DFT results

S adsorbed on clean W(110), coverage 14.2 nm⁻², reaction 1/2 S2(g) → S(surface), periodic surface cell, 0.85 nm² in area by r²SCAN+rVV10 (remark: this method missed its lab check; a rebuilt layer, which a real surface needn't reach) -> mean differential reaction energy over the range from zero to this coverage -2.64 eV, avg. reaction energy, initial coverage 10.6 nm⁻², final coverage as stated -0.54 eV
I adsorbed on clean Au(100), coverage 5.9 nm⁻², reaction 1/2 I2(g) → I(surface), periodic surface cell, 1.34 nm² in area by rev-vdW-DF2//r²SCAN+rVV10 (remark: r2SCAN+rVV10 missed its lab check) -> mean differential reaction energy over the range from zero to this coverage -1.21 eV, avg. reaction energy, initial coverage 3.0 nm⁻², final coverage as stated -1.13 eV
Cl adsorbed on clean Pd(111), coverage 11.4 nm⁻², reaction Cl(g) → Cl(surface), periodic surface cell, 0.79 nm² in area by r²SCAN+rVV10 (remark: this method missed its lab check; a rebuilt layer, which a real surface needn't reach; its electronic state is in doubt; r2SCAN+rVV10's magnetism here may be an artefact) -> mean differential reaction energy over the range from zero to this coverage -2.76 eV
initially bare 4H-SiC(11-20), after adsorbing 14.9 F per nm², reaction HF(g) → F(surface) + 1/2 H2(g), 1.07 nm² cell by RPBE//r²SCAN+rVV10 (remark: r2SCAN+rVV10 missed its lab check on metals; a rebuilt layer, which a real surface needn't reach) -> mean differential reaction energy over the range from zero to this coverage -1.18 eV
initially bare tetragonal SrTiO3(001), SrO-ended, after replacing 9.9 O per nm² by S, reaction O(surface) + H2S(g) → S(surface) + H2O(g), periodic surface cell, 1.21 nm² in area by r²SCAN+rVV10 (remark: not checked against measurements; the slab may be too thin; this coverage is unstable against its neighbours, or a lower structure was missed) -> mean differential reaction energy over the range from zero to this coverage 0.17 eV, avg. reaction energy, initial coverage 7.4 nm⁻², final coverage as stated 1.38 eV
Cl adsorbed on clean Rh(100), coverage 10.5 nm⁻², reaction HCl(g) → Cl(surface) + 1/2 H2(g), periodic surface cell, 1.15 nm² in area by RPBE//r²SCAN+rVV10 (remark: r2SCAN+rVV10 missed its lab check; r2SCAN+rVV10's magnetism here may be an artefact) -> mean differential reaction energy over the range from zero to this coverage -0.23 eV
H adsorbed on clean Mo(100), coverage 5.1 nm⁻², reaction 1/2 H2(g) → H(surface), periodic surface cell, 0.79 nm² in area by r²SCAN+rVV10 (remark: this method missed its lab check; a rebuilt layer, which a real surface needn't reach; r2SCAN+rVV10's magnetism here may be an artefact) -> mean differential reaction energy over the range from zero to this coverage -0.74 eV, avg. reaction energy, initial coverage 2.5 nm⁻², final coverage as stated -0.62 eV
Ge(100)-(2×1), with one Cl on each dimer atom, after adsorbing 12.5 O per nm², reaction 1/2 O2(g) → O(surface), 1.28 nm² cell by RPBE//r²SCAN+rVV10 (remark: r2SCAN+rVV10 missed its lab check on metals; a rebuilt layer, which a real surface needn't reach) -> mean differential reaction energy over the range from zero to this coverage -2.06 eV, avg. reaction energy, initial coverage 6.2 nm⁻², final coverage as stated -2.17 eV
initially bare Nb(110), after adsorbing 1.1 S per nm², reaction H2S(g) → S(surface) + H2(g), 0.92 nm² cell by r²SCAN+rVV10 (remark: this method missed its lab check) -> mean differential reaction energy over the range from zero to this coverage -3.61 eV
initially clean ZrN(100) after adsorption of 2.4 S atoms per nm², reaction 1/2 S2(g) → S(surface), periodic surface cell, 0.84 nm² in area by r²SCAN+rVV10 (remark: not checked against measurements) -> mean differential reaction energy over the range from zero to this coverage -2.53 eV, avg. reaction energy, initial coverage 1.2 nm⁻², final coverage as stated -2.40 eV
rearranged m-ZrO2(001) slab with HBr adsorbed on the bare surface at an areal density of 11.2 nm⁻², reaction HBr(g) → HBr(surface, split or whole), periodic surface cell, 1.07 nm² in area by rev-vdW-DF2//r²SCAN+rVV10 (remark: not checked against measurements; a rebuilt layer, which a real surface needn't reach) -> mean differential reaction energy over the range from zero to this coverage -1.07 eV, avg. reaction energy, initial coverage 8.4 nm⁻², final coverage as stated -0.56 eV
initially bare rutile SnO2(110), after adsorbing 6.2 H per nm², reaction H(g) → H(surface), 1.29 nm² cell by HSE06//r²SCAN+rVV10 (remark: not checked against measurements; a rebuilt layer, which a real surface needn't reach; electrons probably enter the slab's conduction band, so it's sensitive to the cell and method; sensitive to the slab's thickness) -> mean differential reaction energy over the range from zero to this coverage -2.97 eV
(0001) face of α-quartz (SiO2), originally adsorbate-free and capped by Si-O-Si bridges, with 7.0 × 10¹⁴ O atoms/cm² each replaced by 2 Cl, reaction O(surface) + 2 HCl(g) → 2 Cl(surface) + H2O(g), periodic surface cell, 1.44 nm² in area by r²SCAN+rVV10 (remark: not checked against measurements; a rebuilt layer, which a real surface needn't reach) -> mean differential reaction energy over the range from zero to this coverage -0.07 eV, avg. reaction energy, initial coverage 4.9 nm⁻², final coverage as stated 0.45 eV
initially clean InP(110) after adsorption of 12.2 Br atoms per nm², reaction 1/2 Br2(g) → Br(surface), periodic surface cell, 1.47 nm² in area by r²SCAN+rVV10 (remark: this method missed its lab check on metals; a rebuilt layer, which a real surface needn't reach) -> mean differential reaction energy over the range from zero to this coverage -1.43 eV, avg. reaction energy, initial coverage 10.9 nm⁻², final coverage as stated -1.34 eV
Cl-substituted OH/Si(111) (one OH atop each outermost Si, 2.6 OH per nm² replaced), reaction OH(surface) + HCl(g) → Cl(surface) + H2O(g), periodic surface cell, 1.15 nm² in area by rev-vdW-DF2//r²SCAN+rVV10 (remark: r2SCAN+rVV10 missed its lab check on metals) -> mean differential reaction energy over the range from zero to this coverage -0.20 eV, avg. reaction energy, initial coverage 0.9 nm⁻², final coverage as stated -0.19 eV
initially bare Ag(111), after adsorbing 6.9 Br per nm², reaction Br(g) → Br(surface), 0.86 nm² cell by rev-vdW-DF2//r²SCAN+rVV10 (remark: r2SCAN+rVV10 missed its lab check; a rebuilt layer, which a real surface needn't reach) -> mean differential reaction energy over the range from zero to this coverage -2.62 eV
initially clean In0.5Ga0.5As(110) after adsorption of 11.0 Cl atoms per nm², reaction 1/2 Cl2(g) → Cl(surface), periodic surface cell, 1.46 nm² in area by HSE06//r²SCAN+rVV10 (remark: r2SCAN+rVV10 missed its lab check on metals; a rebuilt layer, which a real surface needn't reach; the alloy is an ordered stand-in) -> mean differential reaction energy over the range from zero to this coverage -1.47 eV, avg. reaction energy, initial coverage 8.2 nm⁻², final coverage as stated -1.17 eV
initially clean GaAs(110) after adsorption of 4.4 Br atoms per nm², reaction Br(g) → Br(surface), periodic surface cell, 1.35 nm² in area by RPBE//r²SCAN+rVV10 (remark: r2SCAN+rVV10 missed its lab check on metals; a rebuilt layer, which a real surface needn't reach) -> mean differential reaction energy over the range from zero to this coverage -2.26 eV
fluorinated monoclinic HfO2(001), with 7.6 bridging F per nm², after replacing 5.7 O per nm² by 2 F each, reaction O(surface) + 2 HF(g) → 2 F(surface) + H2O(g), 1.05 nm² cell by RPBE//r²SCAN+rVV10 (remark: not checked against measurements; the starting surface has a lower form) -> mean differential reaction energy over the range from zero to this coverage -0.90 eV, avg. reaction energy, initial coverage 3.8 nm⁻², final coverage as stated -0.17 eV
initially bare Ru(10-10), after adsorbing 8.7 I per nm², reaction I(g) → I(surface), 0.92 nm² cell by rev-vdW-DF2//r²SCAN+rVV10 (remark: r2SCAN+rVV10 missed its lab check; its electronic state is in doubt; r2SCAN+rVV10's magnetism here may be an artefact) -> mean differential reaction energy over the range from zero to this coverage -3.05 eV
HCl/anatase-TiO2(001) (coverage 5.5 nm⁻², clean starting surface), reaction HCl(g) → HCl(surface, split or whole), periodic surface cell, 1.28 nm² in area by r²SCAN+rVV10 (remark: not checked against measurements; a rebuilt layer, which a real surface needn't reach; the starting surface has a lower form) -> mean differential reaction energy over the range from zero to this coverage -1.54 eV, avg. reaction energy, initial coverage 3.1 nm⁻², final coverage as stated -0.98 eV
(010) surface of α-MoO3 with 10.8 HBr per nm² adsorbed on the clean surface, reaction HBr(g) → HBr(surface, split or whole), periodic surface cell, 1.29 nm² in area by RPBE//r²SCAN+rVV10 (remark: not checked against measurements; a rebuilt layer, which a real surface needn't reach; the slab may be too thin) -> mean differential reaction energy over the range from zero to this coverage -0.01 eV, avg. reaction energy, initial coverage 7.0 nm⁻², final coverage as stated 0.15 eV
rearranged form of fluorinated α-Al2O3(1-102), with terminal F and bridging F, after replacing 3.3 O per nm² by 2 F each, reaction O(surface) + F2(g) → 2 F(surface) + 1/2 O2(g), periodic surface cell, 1.22 nm² in area by RPBE//r²SCAN+rVV10 (remark: not checked against measurements; a rebuilt layer, which a real surface needn't reach) -> mean differential reaction energy over the range from zero to this coverage -4.28 eV
N adsorbed on clean Al(100), coverage 6.3 nm⁻², reaction 1/2 N2(g) → N(surface), periodic surface cell, 1.27 nm² in area by RPBE//r²SCAN+rVV10 (remark: r2SCAN+rVV10 missed its lab check; a rebuilt layer, which a real surface needn't reach) -> mean differential reaction energy over the range from zero to this coverage -1.33 eV, avg. reaction energy, initial coverage 3.1 nm⁻², final coverage as stated -1.59 eV
GaN(10-10) carrying 1.0 × 10¹⁴ HCl cm⁻² on a termination of one OH per top Ga and one H per top N, reaction HCl(g) → HCl(surface, split or whole), periodic surface cell, 0.99 nm² in area by r²SCAN+rVV10 (remark: not checked against measurements; a rebuilt layer, which a real surface needn't reach) -> mean differential reaction energy over the range from zero to this coverage -1.52 eV
MgO(111) after fluorination, with 13.1 bridging F/nm², plus 4.4 HF/nm² adsorbed, reaction HF(g) → HF(surface, split or whole), periodic surface cell, 0.92 nm² in area by RPBE//r²SCAN+rVV10 (remark: not checked against measurements; a rebuilt layer, which a real surface needn't reach) -> mean differential reaction energy over the range from zero to this coverage -0.99 eV, avg. reaction energy, initial coverage 2.2 nm⁻², final coverage as stated -1.92 eV
initially bare Cu(111), after adsorbing 18.2 Br per nm², reaction 1/2 Br2(g) → Br(surface), 0.66 nm² cell by RPBE//r²SCAN+rVV10 (remark: r2SCAN+rVV10 missed its lab check; a lower structure may exist; a rebuilt layer, which a real surface needn't reach) -> mean differential reaction energy over the range from zero to this coverage -0.55 eV, avg. reaction energy, initial coverage 13.7 nm⁻², final coverage as stated 0.20 eV
Cl-adsorbed diamond(100) (θ = 15.8 Cl/nm², clean starting surface: 2×1, symmetric dimers), reaction HCl(g) → Cl(surface) + 1/2 H2(g), periodic surface cell, 1.01 nm² in area by r²SCAN+rVV10 (remark: this method missed its lab check on metals; a rebuilt layer, which a real surface needn't reach; r2SCAN+rVV10's magnetism here may be an artefact) -> mean differential reaction energy over the range from zero to this coverage -0.11 eV
β-Si3N4(10-10) with 4.5 NH2 and 4.5 NH per nm², in which Br has replaced 1.5 NH2 per nm², reaction NH2(surface) + HBr(g) → Br(surface) + NH3(g), periodic surface cell, 1.32 nm² in area by r²SCAN+rVV10 (remark: not checked against measurements) -> mean differential reaction energy over the range from zero to this coverage -0.17 eV, avg. reaction energy, initial coverage 0.8 nm⁻², final coverage as stated -0.10 eV
N adsorbed on clean Ir(100), coverage 0.9 nm⁻², reaction N(g) → N(surface), periodic surface cell, 1.18 nm² in area by rev-vdW-DF2//r²SCAN+rVV10 (remark: r2SCAN+rVV10 missed its lab check) -> mean differential reaction energy over the range from zero to this coverage -5.36 eV
cubic-phase TaN (100) surface, bare before adsorption, with 10.4 × 10¹⁴ F atoms/cm² adsorbed, reaction 1/2 F2(g) → F(surface), periodic surface cell, 0.77 nm² in area by rev-vdW-DF2//r²SCAN+rVV10 (remark: not checked against measurements; r2SCAN+rVV10's magnetism here may be an artefact; the starting surface has a lower form) -> mean differential reaction energy over the range from zero to this coverage -4.41 eV, avg. reaction energy, initial coverage 7.8 nm⁻², final coverage as stated -4.28 eV
rearranged bare C54-TiSi2(001) carrying 0.6 adsorbed Br per nm², reaction 1/2 Br2(g) → Br(surface), periodic surface cell, 1.57 nm² in area by r²SCAN+rVV10 (remark: not checked against measurements; a rebuilt layer, which a real surface needn't reach) -> mean differential reaction energy over the range from zero to this coverage -2.56 eV